DFT results

A neutral missing Si atom in YSi2 (yttrium silicide) (P6/mmm, #191) (Si-rich) was studied in r2SCAN, where its E_f (unrelaxed) equals -0.43 eV. Within r²SCAN with HSE06 band edges, Al incorporated on the Sn sublattice in TiSnO4 (titanium tin oxide) (I41md, #109) is found to have an emission FWHM at room temperature for electron capture in charge state 0 of 0.65 eV. The (011) facet of SnBa2S3F2 (Pnma, #62) (top layer Ba, then S, from the bulk band edges) was studied in HSE06, where its ionization potential (IP) equals 5.6 eV. Fe incorporated on the Mg sublattice in MgZnO2 (magnesium zinc oxide) (Pmc21, #26) was studied in HSE06, where its zero-phonon transition energy for hole capture by the q = 0 defect equals 2.92 eV, its lattice relaxation energy for hole capture by the 0 charge state equals 1.06 eV, its mean energy of the phonons coupled to hole capture by a centre of charge 0 equals 68 meV, its lower-bound estimate of the Huang–Rhys parameter S for hole trapping in charge state 0 equals 15.6, its classical nonradiative hole-trapping barrier (defect charge 0 before capture) equals 0.82 eV and its emission peak energy for radiative hole capture in charge state 0 equals 1.86 eV. Cl incorporated on the O sublattice in brannerite V2CdO6 (site 4i at 0.33 0 0.87) was studied in HSE06 (remark: further charges may be stable), where its trap level Et − Ev (+/0) equals 2.15 eV and its donor ionization energy (+/0) equals 1.54 eV. Within r²SCAN+rVV10, PtRhSe4 (P2/m) is found to have an E_f of -0.5 eV atom⁻¹. A chemically disordered alloy of IrRhP (Fm-3m, #225) was studied in r2SCAN, where its E_f equals -0.7 eV atom⁻¹. Within r²SCAN with HSE06 band edges, Li incorporated on the Mg sublattice in MgAu2F8 (magnesium gold fluoride) (P21/c, #14) (remark: further charges may be stable) is found to have a ZPL position for electron capture by a center of charge 0 of 2.49 eV, a Franck–Condon relaxation energy on electron trapping by the 0 charge state of 0.74 eV, an average phonon energy ⟨ħω⟩ for electron trapping at a defect of charge 0 of 59 meV, a S (Huang–Rhys, lower bound) for e⁻ capture at q = 0 of 12.4, a classical barrier for nonradiative electron capture in the 0 charge state of 1.05 eV and an emission peak energy for radiative electron capture in charge state 0 of 1.76 eV. The (11-21) surface of Sc3Ni2RhSn3 (P-62m) (ending in Rh over Sn) was studied in r2SCAN, where its vacuum work function equals 4.4 eV. Within HSE06, the (20-1) facet of Sr2MgB2O6 (C2/m, #12) (top layer O (out of BO), then B (out of BO) and Sr, from the bulk band edges) is found to have an ionization potential (IP) of 7.8 eV. Within r²SCAN+rVV10 with HSE06 band edges, Nd on Pr's site in NaPrTe2 (Fd-3m) (in the growth that favours it most) is found to have an E_f(q = 0, EF = E_VBM) of 0.01 eV. Within r²SCAN+rVV10, the (10-11) facet of Tl2PbSe2O8 (R-3m, #166) (top layer a half-occupied layer of Pb, then Tl) is found to have a surface energy of 0.4 J m-2. A neutral missing Te atom in Cu2InAlTe4 (copper indium aluminum telluride) (I-42m, #121) (Te-rich) was studied in r²SCAN+rVV10, where its defect formation energy equals 2.7 eV. Within PBE0, In on Ga's site next to Li on Ga's site in β-Ga2O3 (C2/m) is found to have a pairing energy (In_Ga[0] + Li_Ga[0] → (In_Ga-Li_Ga)[0], positive = bound) of 0.09 eV, a pairing energy (In_Ga[0] + Li_Ga[-] → (In_Ga-Li_Ga)[-], positive = bound) of 0.07 eV and a pairing energy (In_Ga[0] + Li_Ga[2-] → (In_Ga-Li_Ga)[2-], positive = bound) of 0.00 eV. A missing Se atom in YSeF (P21/m, #11) (site 2e at 0.16 0.25 0.99) was studied in r²SCAN with HSE06 band edges (remark: further charges may be stable), where its no. of unpaired e⁻ (charge +2) equals 0.00, its no. of unpaired e⁻ (charge +1) equals 1 and its no. of unpaired e⁻ (charge 0) equals 0.00. Within r²SCAN with HSE06 band edges, a missing Hf atom in HfNb3O6 (hafnium niobium oxide) (R-3, #148) (in the growth that favours it most) is found to have a defect formation energy at mid-gap of 4.45 eV.